Calculated properties

crystal & case & theory & remark & infrared intensity (per cell, field normal to the surface) [km/mol] \\
\hline
low-cristobalite SiO$_{2}$(101) (single-silanol coverage: 4.9 nm⁻²) & band of the O-H stretch of weakly hydrogen-bonded OH bonded to Si (one mode per cell) at the reacting site before the step O-Ru(EtCp)* + N2H4 → O-Ru(NHNH2)* + EtCpH (earlier: Ru(EtCp)(dmpd) binds at O-H and loses dmpd as Hdmpd; dmpd = 2,4-dimethylpentadienyl), simulation cell of 1.6 nm² & r²SCAN+rVV10 & not checked against measurements & 10 \\